Computed values

1. CaPd5 (P6/mmm): GGA-PBEsol density of states within about 0.2 eV of the Fermi energy 0.880 states/eV per atom
2. stannic sulfide (I4/m), +1.5% uniaxial strain along [001]: GGA-PBEsol energy relative to the unstrained structure 1.422 meV atom⁻¹, applied uniaxial stress (σ > 0 for tension) 1.144 GPa